First-principles data

## Y3PtAg2 (space group P4/mmm), (111) surface
r2SCAN results
remark: perhaps lowered by a distortion
surface formation energy: 1.10 J/m2

## (001)-oriented Hf2Ge surface (space group I4/mcm)
r2SCAN results
surface formation energy: 2.20 J/m2

## CdZr4N3 (space group P63/mmc), (0001) surface
r2SCAN results
surface formation energy: 1.49 J/m2

## (010)-oriented Pd2NiTe2 surface (space group Ibam), no spin
r²SCAN+rVV10 results
surface formation energy: 0.42 J/m2